When a neutral Ag-on-Sr antisite in BaSrAgSb (space group F$\bar{4}$3m, no. 216) (relative to the pure elements, supercell of 32 atoms) is calculated with PBEsol, the defect formation enthalpy ΔH$_{f}$ is 2.25 eV.
We ran r²SCAN on N on the C site (next to 4 Sn) in SnSi$_{3}$C (space group Imm2, no. 44) (on 1 of 10 sublattice sites) and found that its DOS near E$_{F}$ (about ±0.4 eV) is 0.138 states/eV per atom.
When a neutral single vacancy (site 1 of 4) in aluminum (space group P31m, no. 157) (periodic cell with 54 atoms) is calculated with HSE06, the DOS near E$_{F}$ (about ±0.4 eV) is 0.391 states/eV per atom.
When Sb on the S site (site 1 of 3) in γ-lithium thiophosphate (on 1 of 16 sublattice sites) is calculated with r²SCAN, the net μ$_{spin}$ per cell is 1 μB and the maximum spin magnetic moment on a single atom is 0.309 μB.
We ran MS1 on rubidium hydrosulfide(100) (space group Cmcm, no. 63) (12.2 Å thin film) and found that its computed minimum direct energy gap is 3.571 eV.
When GaAl$_{2}$Sb$_{3}$(010) (space group Cc, no. 9) (13.0 Å thin film) is calculated with PBEsol, the CBM depth below vacuum is 4.20 eV.
We ran r2SCAN+rVV10 on the (10-10) surface of BaLa2Se3 (space group P-3m1) (15.0 Å film) and found that its computed bandgap energy is 0.00 eV.
We ran r²SCAN on a neutral Zn-on-Rh antisite in HfRh2Zn (space group P4/mmm) (32-atom cell) and found that its DOS near E$_{F}$ (about ±0.4 eV) is 0.350 states/eV per atom.
We ran PBEsol on Zr on the U site in beta-uranium sesquinitride (on 1 of 12 sublattice sites) and found that its DOS near E$_{F}$ (about ±0.4 eV) is 1.207 states/eV per atom, its degree of spin polarisation around E$_{F}$ is 57.95 %, its net μ$_{spin}$ per cell is 15.92 μB and its maximum spin magnetic moment on a single atom is 1.105 μB.
We ran PBEsol on Co on the Rh site in RhSn (space group P$\bar{3}$m1, no. 164) (on 1 of 18 sublattice sites) and found that its DOS near E$_{F}$ (about ±0.4 eV) is 0.433 states/eV per atom.
When Nb on the Ti site in Ti$_{2}$AlC MAX phase (on 1 of 16 sublattice sites) is calculated with r²SCAN, the unit-cell parameter a is 3.061 angstrom, the lattice parameter c is 13.71 angstrom, the average distance from the dopant site to its 3 nearest neighbors is 2.145 angstrom and the atomic volume change ΔΩ/Ω$_{0}$ is 0.350 %.
When Pb on the In site in CaYAgIn (space group F$\bar{4}$3m, no. 216) (on 1 of 8 sublattice sites) is calculated with r2SCAN+rVV10, the ΔE$_{sub}$ is -0.42 eV.